When BH$_{3}$* → BH$_{2}$* + H* on Mo(321) is calculated with harmonic transition-state theory on r2SCAN+rVV10//rev-vdW-DF2 (remark: the same calculation in rev-vdW-DF2 missed its lab check on barriers), the log10 of the forward rate constant in s⁻¹ (200 °C) is 13.0, the log10 of the forward rate constant in s⁻¹ (300 °C) is 13.1, the log10 of the forward rate constant in s⁻¹ (400 °C) is 13.1, the log10 of the backward rate constant in s⁻¹ (300 °C, per site at unit coverages) is 6.3 and the log10 of the reaction probability per collision from the gas (300 °C) is 0.0. When H$_{2}$O* → OH* + H* on Ru(0001) is calculated with harmonic transition-state theory on optB88-vdW//rev-vdW-DF2 (remark: the same calculation in rev-vdW-DF2 missed its lab check on barriers), the log10 of the forward rate constant in s⁻¹ (200 °C) is 5.3, the log10 of the forward rate constant in s⁻¹ (300 °C) is 6.5, the log10 of the forward rate constant in s⁻¹ (400 °C) is 7.3, the log10 of the backward rate constant in s⁻¹ (300 °C, per site at unit coverages) is 2.4 and the log10 of the reaction probability per collision from the gas (300 °C) is -3.5. We ran harmonic transition-state theory on optB88-vdW//rev-vdW-DF2 on scission of surface-bound CHC into surface-bound CH and a carbon adatom on Ir(211) (remark: the same calculation in rev-vdW-DF2 missed its lab check on barriers) and found that its log10 of the forward rate constant in s⁻¹ (200 °C) is -0.4, its log10 of the forward rate constant in s⁻¹ (300 °C) is 1.9, its log10 of the forward rate constant in s⁻¹ (400 °C) is 3.6 and its log10 of the backward rate constant in s⁻¹ (300 °C, per site at unit coverages) is 3.4. When CH$_{2}$C(CH)CH$_{2}$* → CH$_{2}$C(C)CH$_{2}$* + H* on the Al-terminated θ-CuAl$_{2}$(001) surface is calculated with harmonic transition-state theory on rev-vdW-DF2 (remark: this method missed its lab check on barriers; the surface itself rearranges), the log10 of the forward rate constant in s⁻¹ (200 °C) is -2.9, the log10 of the forward rate constant in s⁻¹ (300 °C) is 0.0, the log10 of the forward rate constant in s⁻¹ (400 °C) is 2.0 and the log10 of the backward rate constant in s⁻¹ (300 °C, per site at unit coverages) is 2.8. We ran harmonic transition-state theory on rev-vdW-DF2 on the reaction Rh(C2H4)2(Cp)* + H* → Rh(C2H4)2* + CpH* on Rh(211) (remark: this method missed its lab check on barriers; only an estimate, as no saddle converged) and found that its log10 of the forward rate constant in s⁻¹ (200 °C, per site at unit coverages) is 5.5, its log10 of the forward rate constant in s⁻¹ (300 °C, per site at unit coverages) is 6.9 and its log10 of the forward rate constant in s⁻¹ (400 °C, per site at unit coverages) is 7.9. We ran harmonic transition-state theory on r2SCAN+rVV10//rev-vdW-DF2 on CH$_{3}$ ligand loss (Al(Me-amd)(CH$_{3}$)* → Al(Me-amd)* + CH$_{3}$*) on RhAl(110) with mixed Al/Rh termination (Me-amd: N,N'-dimethylacetamidinate) (remark: the same calculation in rev-vdW-DF2 missed its lab check on barriers) and found that its log10 of the forward rate constant in s⁻¹ (200 °C) is 6.7, its log10 of the forward rate constant in s⁻¹ (300 °C) is 7.9, its log10 of the forward rate constant in s⁻¹ (400 °C) is 8.7 and its log10 of the backward rate constant in s⁻¹ (300 °C, per site at unit coverages) is 6.2. When the reaction Si2H6* → 2 SiH3* on Si-terminated ZrSi2(021) (axes c < a < b) is calculated with harmonic transition-state theory on r2SCAN+rVV10//rev-vdW-DF2 (remark: the same calculation in rev-vdW-DF2 missed its lab check on barriers; a pose with a barely broken bond is lower; DFT didn't follow the whole path), the log10 of the forward rate constant in s⁻¹ (200 °C) is 11.4, the log10 of the forward rate constant in s⁻¹ (300 °C) is 11.6 and the log10 of the forward rate constant in s⁻¹ (400 °C) is 11.7. When the reaction AlHI* → AlI* + H* on Al/Sc-terminated Al3Sc(111) is calculated with harmonic transition-state theory on r2SCAN+rVV10//rev-vdW-DF2 (remark: the same calculation in rev-vdW-DF2 missed its lab check on barriers; no saddle, as the path falls straight to the products), the log10 of the forward rate constant in s⁻¹ (200 °C) is 10.0, the log10 of the forward rate constant in s⁻¹ (300 °C) is 10.5, the log10 of the forward rate constant in s⁻¹ (400 °C) is 10.9 and the log10 of the backward rate constant in s⁻¹ (300 °C, per site at unit coverages) is 7.8. When the reaction EtCpH* → (EtCp)* + H* on Al/Co-terminated CoAl(110) (EtCpH: 1-ethylcyclopentadiene) is calculated with harmonic transition-state theory on RPBE//rev-vdW-DF2, the log10 of the forward rate constant in s⁻¹ (200 °C) is 10.4, the log10 of the forward rate constant in s⁻¹ (300 °C) is 11.1, the log10 of the forward rate constant in s⁻¹ (400 °C) is 11.6, the log10 of the backward rate constant in s⁻¹ (300 °C, per site at unit coverages) is 5.4 and the log10 of the reaction probability per collision from the gas (300 °C) is -5.7. When the reaction cyclo[CCHCHCHCH]* → cyclo[CCHCCHCH]* + H* on N-terminated ε-TaN(10-11) is calculated with harmonic transition-state theory on RPBE//rev-vdW-DF2, the log10 of the forward rate constant in s⁻¹ (200 °C) is -5.4, the log10 of the forward rate constant in s⁻¹ (300 °C) is -2.2, the log10 of the forward rate constant in s⁻¹ (400 °C) is 0.0 and the log10 of the backward rate constant in s⁻¹ (300 °C, per site at unit coverages) is 0.4. When the reaction C2H2* → CHC* + H* on Si-terminated IrSi(011) (axes b < a < c) is calculated with harmonic transition-state theory on rev-vdW-DF2 (remark: this method missed its lab check on barriers), the log10 of the forward rate constant in s⁻¹ (200 °C) is 1.5, the log10 of the forward rate constant in s⁻¹ (300 °C) is 3.6, the log10 of the forward rate constant in s⁻¹ (400 °C) is 5.2, the log10 of the backward rate constant in s⁻¹ (300 °C, per site at unit coverages) is 7.4 and the log10 of the reaction probability per collision from the gas (300 °C) is 0.0. When AlHBr* → AlBr* + H* on W(110) is calculated with harmonic transition-state theory on optB88-vdW//rev-vdW-DF2 (remark: the same calculation in rev-vdW-DF2 missed its lab check on barriers), the log10 of the forward rate constant in s⁻¹ (200 °C) is 9.8, the log10 of the forward rate constant in s⁻¹ (300 °C) is 10.4, the log10 of the forward rate constant in s⁻¹ (400 °C) is 10.8 and the log10 of the backward rate constant in s⁻¹ (300 °C, per site at unit coverages) is 9.3.